Computed values

Calculations on the removal of CF₃ from gaseous Te(CF₃)₂ to leave Te(CF₃) with r2SCAN-D4//ωB97X-D3(BJ) (remark: not checked against measurements) yield a bond dissociation energy (BDE) at 0 K of 2.04 eV.

With r2SCAN+rVV10, we obtain for an N atom (in H5N2, which has no bond to the surface; bonded to 2 H and N; donating an H bond to O) of reacted N2H4 (turned into H5N2 (with H from the slab, with no bond to the surface)) on TiN(111), with a full layer of O in the places of the next N, and H on one O in three (coverage 1.08 per nm²) (remark: an idealized termination; other products may be lower) a minimum bond distance r_min(N–H) of 1.02 angstrom, a d_max(N–H) of 1.03 angstrom, a N–N bond length of 1.45 angstrom, a length of the hydrogen bond donated to oxygen, measured between H and the acceptor of 1.91 angstrom and a height above the topmost non-hydrogen atom of the adsorbate-free surface of 2.6 angstrom.

With HSE06-D3(BJ)//r2SCAN+rVV10, we obtain for the reaction N-H* + HfCl4 → N-HfCl3* + HCl (first ligand exchange) on AlN(101̄0) with NH₂ on every surface Al and H on every surface N, one per atom (lateral cell area of 0.93 nm²) (remark: r2SCAN+rVV10 missed its lab check on barriers; other bonds change too) an Ea (relative to the adsorbed state) of 0.78 eV, a TS energy vs. separated reactants of -1.69 eV, a ΔE‡_rev (referenced to an intermediate) of 0.58 eV and a ΔE‡_overall, largest rise from any state to a subsequent one, desorption step included of 1.74 eV.

With B3LYP-D4/C-PCM, we obtain for TS2 for cleavage of the Si–O bond of the SiO₂ model cluster Si(OSiH₃)₂(OCH₃)-OSiH₃ by HF in water (3 further explicit waters, etchant at 1 mol/L, associative path; at this point: H transfer) a Si–O distance to the leaving group of 1.814 angstrom and a magnitude of the imaginary frequency ν‡ of 343 cm⁻¹.